First-principles data

aluminum nitride was studied in an optimally tuned hybrid (PBE-based), where its calculated difference between the minimum direct gap and the fundamental gap with the optimally tuned hybrid functional equals 0.00 eV, its short-range HFX fraction αSR (tuned) equals 30.0 % and its Wannier spread Ω of the orbital used for tuning equals 1.29 Å².